Computed values

ThNiPb in F-43m was studied in TM (remark: doubtful: it includes the strain energy of another functional's geometry), where its E_f equals -0.46 eV per atom. Within DFT (PBEsol), La2Pd4As3Te in P-4m2, tetragonal is found to have an E_f of -0.90 eV per atom. Within r2SCAN-L, Ca4Ir2Rh2AlGa in C2, monoclinic (remark: doubtful: it includes the strain energy of another functional's geometry) is found to have an E_f of -0.66 eV per atom. Within r2SCAN+rVV10, Na2CrO4 in I-42m, tetragonal is found to have an E_f of -2.02 eV per atom. In experiments on Na2CrO4 (Cmcm), the formation enthalpy is -319.8 kcal/mol (298 K). A two-dimensional structure of BiSb3Te6 in Pm, monoclinic (1 layer thick) was studied in rev-vdW-DF2, where its E_f equals -0.08 eV per atom. FeCr2S4 in C2/m, monoclinic was studied in hybrid DFT (HSE06) (remark: doubtful: it includes the strain energy of another functional's geometry), where its E_f equals -0.22 eV per atom. Measurements on FeCr2S4 (daubreelite, Fd-3m) find a formation enthalpy of -566.8 kJ/mol (298.15 K). Within DFT (r2SCAN), SnGe2SiSe8 in P2, monoclinic is found to have an E_f of -0.38 eV per atom. Within r2SCAN+rVV10, Sc2BiSbTe6 in Cm, monoclinic (remark: doubtful: it includes the strain energy of another functional's geometry) is found to have an E_f of -0.80 eV per atom. AuCoS2 in P2/c, monoclinic was studied in DFT (r2SCAN), where its E_f equals -0.40 eV per atom. Zr3Nb2N5 in C2/m, monoclinic was studied in r2SCAN+D3(BJ)-ATM+SOC (remark: doubtful: it includes the strain energy of another functional's geometry), where its E_f equals -1.68 eV per atom. Within DFT (r2SCAN), Sc2PdGa3 in P6_3/mmc, hexagonal is found to have an E_f of -0.74 eV per atom. Within DFT (PBEsol), DyNi2P2 in I4/mmm, tetragonal is found to have an E_f of -1.12 eV per atom. MgZr3N4 in I4/mmm, tetragonal was studied in hybrid DFT (HSE06) (remark: doubtful: it includes the strain energy of another functional's geometry), where its E_f equals -1.69 eV per atom. Within BEEF-vdW, BaSrIr2 in Pmc21 is found to have an E_f of -0.27 eV per atom. RaBr4 in P-1, triclinic was studied in hybrid DFT (HSE06) (remark: doubtful: it includes the strain energy of another functional's geometry), where its E_f equals -1.46 eV per atom. Within DFT (r2SCAN), Cs3InF4 in R3m, rhombohedral is found to have an E_f of -2.66 eV per atom. Within DFT (LDA), SrCd2Ge2 in I4/mmm, tetragonal (remark: doubtful: it includes the strain energy of another functional's geometry) is found to have an E_f of -0.35 eV per atom. W2HfTiSi2Ge6 in C2, monoclinic was studied in DFT (r2SCAN), where its E_f equals -0.14 eV per atom. Ta4Co7RuAl4 in P-43m was studied in DFT (r2SCAN), where its E_f equals -0.53 eV per atom. Zr3TaS8 in R-3m was studied in DFT (LDA) (remark: doubtful: it includes the strain energy of another functional's geometry), where its E_f equals -1.54 eV per atom. CsKC2 in Pnma, orthorhombic was studied in DFT (LDA) (remark: doubtful: it includes the strain energy of another functional's geometry), where its E_f equals 0.45 eV per atom. Ti2Au in I4/mmm, tetragonal was studied in DFT (r2SCAN), where its E_f equals -0.38 eV per atom. Within WC, CuAgAl2S2Te2 in P1 is found to have an E_f of -0.52 eV per atom. Within r2SCAN+SOC, W7Ag in Cmmm, orthorhombic (remark: doubtful: it includes the strain energy of another functional's geometry) is found to have an E_f of 0.18 eV per atom.